{"compound": "diamond-cubic Ge", "space_group": "Fd-3m", "system": "I on Ge's site", "method": "r²SCAN", "distance between I and its nearest neighbor Ge in the -1 charge state [Å]": 2.73, "Δr(I) from the lattice site, q = -1 [Å]": 1.02}